First-principles data

NiRhVS4 (Imma) | r²SCAN | field gradient Vzz (Ni): -3.07 ×10²¹ V/m² | field gradient's asymmetry (Ni): 0.94 | quadrupole coupling size (Ni): 12.0 MHz | highest NQR line (Ni): 6.83 MHz | field gradient Vzz (Rh): -1.96 ×10²¹ V/m² | field gradient's asymmetry (Rh): 0.00
Zr(NH3)F4 (P-1) | r²SCAN+rVV10 | mean electron effective mass: 6.30 electron masses